When AgGaOS (P1) (P1 ordered phase, 55% dissimilar pairs) is calculated with B1WC (remark: doubtful: a label or description may not fit the structure that was computed), the onset of the high-absorption region (α ≥ 10/μm) is 3.529 eV, the reflectance R at λ = 589 nm is 18.11 %, the n at 589 nm is 2.481, the k at 589 nm is 0.014, the n at 193 nm is 2.355 and the k at 193 nm is 1.140.